crystal; case; theory; remark; result
CH adsorbed on C-precovered Ir(111) with 3.9 C atoms per nm²; surface cell area 1.03 nm²; rev-vdW-DF2; the search may have missed a lower arrangement of the layer; "shortest bond from adsorbate C to surface Ir 2.01 Å; C-H bond length within the adsorbate 1.10 Å"
CH2CH2CH2CHCH ring adsorbed on Al/Ir-terminated IrAl(110); -; rev-vdW-DF2; -; "shortest bond from adsorbate C to surface Ir 2.23 Å; longest C-C bond length within the adsorbate 1.53 Å"
CH3CHC adsorbed on Si-terminated IrSi(011) (axes b < a < c); -; rev-vdW-DF2; -; "shortest bond from adsorbate C to surface Ir 1.97 Å; shortest bond from adsorbate C to surface Si 2.06 Å; longest C-C bond length within the adsorbate 1.51 Å; longest C-H bond length within the adsorbate 1.11 Å"